DFT results

triclinic CaGe2O5, Nb_Ca, 25% Nb doping by WC (remark: doubtful: the moment doesn't fit the electron count, so bands are partly filled on this k-mesh) -> calculated largest Eg near the Fermi energy 2.374 eV, calculated occupied-unoccupied gap 0.000 eV
trigonal ordered In0.25Al0.75P0.5As0.5 [P3m1], neutral Vac_As (next to 3 Al and 1 In), supercell size: 72 atoms by PBEsol0 (remark: doubtful) -> calculated largest Eg near the Fermi energy 0.876 eV, calculated occupied-unoccupied gap 0.876 eV, total magnetic moment per cell 1 μ_B
monoclinic SiS2 [P2_1/c], Cr_Si, substituted fraction x = 1/12 by HSE06+D3(BJ) -> calculated largest Eg near the Fermi energy 2.025 eV, calculated occupied-unoccupied gap 2.025 eV, total magnetic moment per cell 2 μ_B, highest spin moment of any atom 2.219 μ_B
Ba3SiI2 [Fddd] by r²SCAN -> calculated largest Eg near the Fermi energy 0.365 eV, calculated occupied-unoccupied gap 0.365 eV
orthorhombic Cs6Y6Zn6BiSe17 [Amm2] by PBEsol -> calculated largest Eg near the Fermi energy 1.553 eV, calculated occupied-unoccupied gap 0.000 eV
Ge6SSeTe4 [Pm], neutral Se interstitial, 24-atom cell by PBEsol0 -> calculated largest Eg near the Fermi energy 0.672 eV, calculated occupied-unoccupied gap 0.672 eV
tetragonal rutile SnO2, Zr_Sn, 25% Zr doping by HSE06 -> calculated largest Eg near the Fermi energy 3.643 eV, calculated occupied-unoccupied gap 3.643 eV; vs expt.: undoped SnO2 (P42/mnm): band gap 3.5 eV (approximate)
orthorhombic InCu3Ga4O8 [Pmm2], neutral Vac_Cu (site 2 of 3), supercell size: 32 atoms by PBEsol -> calculated largest Eg near the Fermi energy 0.226 eV, calculated occupied-unoccupied gap 0.000 eV
tetragonal SrWO4, Mn_W, substituted fraction x = 1/8 by HSE06 -> calculated largest Eg near the Fermi energy 2.225 eV, calculated occupied-unoccupied gap 2.225 eV, total magnetic moment per cell 1 μ_B, highest spin moment of any atom 0.868 μ_B
orthorhombic AgCu2PS4 [Pmn2_1], Sb_S (site 1 of 3), substituted fraction x = 1/16 by HSE06 -> calculated largest Eg near the Fermi energy 0.952 eV, calculated occupied-unoccupied gap 0.521 eV, total magnetic moment per cell 1 μ_B, highest spin moment of any atom 0.213 μ_B
alpha-cristobalite GeO2 [P4_12_12], Sn_Ge, substituted fraction x = 1/8 by TM -> calculated largest Eg near the Fermi energy 3.325 eV, calculated occupied-unoccupied gap 3.325 eV; vs expt.: undoped GeO2 (rutile, P42/mnm): optical gap 5.35 eV (direct-allowed transition)
tetragonal ordered Sr0.5Ca0.5MoO4 [I-4m2], neutral Vac_O (site 2 of 2), supercell size: 36 atoms by HSE06 -> calculated largest Eg near the Fermi energy 3.087 eV, calculated occupied-unoccupied gap 2.280 eV
triclinic LaY2Sc3O9 [P1], Hf_Y (site 1 of 2), substituted fraction x = 1/4 by MS2 -> calculated largest Eg near the Fermi energy 3.396 eV, calculated occupied-unoccupied gap 0.000 eV
InGa2Te3, neutral Ga_Te (site 6 of 6) in a sheet, supercell size: 36 atoms by LDA -> calculated largest Eg near the Fermi energy 0.276 eV, calculated occupied-unoccupied gap 0.000 eV
orthorhombic CaPbTi2O6 [Amm2], neutral Ti_i, supercell size: 40 atoms by HSE06 -> calculated largest Eg near the Fermi energy 2.005 eV, calculated occupied-unoccupied gap 0.092 eV, highest spin moment of any atom 0.863 μ_B
triclinic K2B2S7 [P-1], neutral Vac_S (site 3 of 4), supercell size: 44 atoms by Hartree-Fock -> calculated largest Eg near the Fermi energy 10.51 eV, calculated occupied-unoccupied gap 10.51 eV